MgZnSe2 (Cm), (30-1) surface, ending in MgZnSe2 over MgZnSe2 | r²SCAN+rVV10 | mean surface energy γ 0.59 J/m2 | mean tensile surface stress averaged over in-plane directions 0.3 N/m
HfZr4C5 (I4/mmm), (101) surface, ending in half a plane of Zr over C, Zr, C, Zr, C and Hf and, on the other side, ending in half a plane of Zr over C, Zr, C and Hf | r2SCAN | mean surface energy γ 3.60 J/m2 | mean tensile surface stress averaged over in-plane directions 0.3 N/m
YIrSi3 (I4mm), (001) surface, ending in Y over Si and, on the other side, ending in Ir over 2 Si | r2SCAN | mean surface energy γ 2.00 J/m2 | mean tensile surface stress averaged over in-plane directions 0.4 N/m
olivine LiMgAsO₄, (010)-oriented surface, outermost layer half a layer of Li, subsurface O | r2SCAN | mean surface energy γ 0.81 J/m2 | occupied surface-state energy relative to the VBM 0.58 eV | mean tensile surface stress averaged over in-plane directions 0.0 N/m
CsCl-type YZn, (111)-oriented surface, outermost layer Zn, subsurface Y and, on the other side, outermost layer Y, subsurface Zn | r2SCAN | mean surface energy γ 1.31 J/m2 | mean tensile surface stress averaged over in-plane directions 1.0 N/m
Hf₃Zr₂Fe₂ (C2/m), (20-1)-oriented surface, outermost layer Hf, subsurface Fe and, on the other side, outermost layer 2 Zr, subsurface Hf | r2SCAN | mean surface energy γ 1.81 J/m2 | mean tensile surface stress averaged over in-plane directions 1.3 N/m
Ni3(O2)4 (R-3), (11-20) surface, ending in NiO2 (out of Ni2O2) over O and, on the other side, ending in O over Ni (out of Ni2O2) and O | r2SCAN | mean surface energy γ 1.24 J/m2 | mean tensile surface stress averaged over in-plane directions 0.8 N/m
Co₄Ga (I4/m), (101)-oriented surface, outermost layer Co, subsurface Co and, on the other side, outermost layer Co, subsurface Ga | r2SCAN | mean surface energy γ 2.30 J/m2 | mean tensile surface stress averaged over in-plane directions 1.7 N/m
antiperovskite Mn₃SnN, (100)-oriented surface, outermost layer Mn₂N, subsurface MnSn and, on the other side, outermost layer MnSn, subsurface Mn₂N | r2SCAN | mean surface energy γ 1.00 J/m2 | mean tensile surface stress averaged over in-plane directions 2.0 N/m
MoRu3 (P-6m2), (0001) surface, ending in Ru over Ru and Mo and, on the other side, ending in Ru over Mo | r2SCAN | mean surface energy γ 2.44 J/m2 | mean tensile surface stress averaged over in-plane directions 2.1 N/m
GdFe₂Si₂ (I4/mmm), (101)-oriented surface, outermost layer Gd, subsurface Fe and, on the other side, outermost layer Fe, subsurface Si | r2SCAN | mean surface energy γ 1.96 J/m2 | mean tensile surface stress averaged over in-plane directions -0.2 N/m
BaLaPd₄Sn₂ (P-6m2), (10-10)-oriented surface, outermost layer BaPd₂, subsurface LaPd₂ and, on the other side, outermost layer 2 Sn, subsurface LaPd₂ | r2SCAN | mean surface energy γ 1.05 J/m2 | mean tensile surface stress averaged over in-plane directions 0.5 N/m
Hg₂ZnS₃ (Cmc2₁), (110)-oriented surface, outermost layer HgZnS, subsurface S and, on the other side, outermost layer HgS, subsurface HgS | r2SCAN | mean surface energy γ 0.28 J/m2 | mean tensile surface stress averaged over in-plane directions 0.1 N/m
Cu₂In₂Se₃S (C2), (110)-oriented surface, outermost layer S, subsurface In and, on the other side, outermost layer Cu, subsurface Se | r2SCAN | mean surface energy γ 0.48 J/m2 | mean tensile surface stress averaged over in-plane directions 0.0 N/m
V₂Fe₃Ge₂ (R3m), (01-12)-oriented surface, outermost layer 2 V, subsurface 2 Fe and, on the other side, outermost layer Fe, subsurface 2 Ge | r2SCAN | mean surface energy γ 2.75 J/m2 | mean tensile surface stress averaged over in-plane directions 1.5 N/m
B2 ScPt (Pm-3m), (111) surface, ending in Sc over Pt and, on the other side, ending in Pt over Sc | r2SCAN | mean surface energy γ 1.50 J/m2 | mean tensile surface stress averaged over in-plane directions 2.0 N/m
BaNb₇O₉ (P4/mmm), (001)-oriented surface, outermost layer BaO, subsurface 2 O and, on the other side, outermost layer 2 O, subsurface Nb | r2SCAN | mean surface energy γ 1.10 J/m2 | mean tensile surface stress averaged over in-plane directions 2.1 N/m
MnTi₂O₄ (I4₁/a), (001)-oriented surface, outermost layer Mn, subsurface 2 O and, on the other side, outermost layer 2 O, subsurface 2 Ti | r²SCAN+U | mean surface energy γ 1.27 J/m2 | occupied surface-state energy relative to the VBM 0.16 eV | mean tensile surface stress averaged over in-plane directions 0.6 N/m
HoCo₃Cu₂ (P6/mmm), (10-10)-oriented surface, outermost layer Cu, subsurface 2 Co and, on the other side, outermost layer HoCo, subsurface Cu | r2SCAN | mean surface energy γ 1.84 J/m2 | mean tensile surface stress averaged over in-plane directions 1.1 N/m
ZnSn₂O₅ (Cmcm), (001)-oriented surface, outermost layer ZnO, subsurface O and, on the other side, outermost layer O, subsurface SnO | r2SCAN | mean surface energy γ 1.12 J/m2 | E_CBM − E_SS (lowest unoccupied surface state) 0.27 eV | mean tensile surface stress averaged over in-plane directions 0.4 N/m
Hf3SnO8 (P2), (001) surface, ending in 2 O over 2 Hf and, on the other side, ending in 2 O over HfSn | r2SCAN | mean surface energy γ 1.74 J/m2 | occupied surface-state energy relative to the VBM 0.71 eV | E_CBM − E_SS (lowest unoccupied surface state) 0.45 eV | mean tensile surface stress averaged over in-plane directions 0.4 N/m
TaFeCoGa (F-43m), (111)-oriented surface, outermost layer half a layer of Fe, subsurface Ga and, on the other side, outermost layer half a layer of Fe, subsurface Ta | r2SCAN | mean surface energy γ 2.63 J/m2 | mean tensile surface stress averaged over in-plane directions 2.6 N/m
CoPd₂Pt (P4mm), (001)-oriented surface, outermost layer Pd, subsurface Pt and, on the other side, outermost layer Pd, subsurface Co | r2SCAN | mean surface energy γ 1.60 J/m2 | mean tensile surface stress averaged over in-plane directions 1.7 N/m
beta-Fe₂O(PO₄), (101)-oriented surface, outermost layer O, subsurface 3 O and, on the other side, outermost layer O, subsurface 3 Fe | r2SCAN | mean surface energy γ 1.71 J/m2 | mean tensile surface stress averaged over in-plane directions 2.3 N/m